DFT results

1. hexagonal CoGe (cobalt monogermanide) (P6/mmm): DFT (r2SCAN) λ at the reflectance dip 480 nm, reflectivity at the dip wavelength 37 %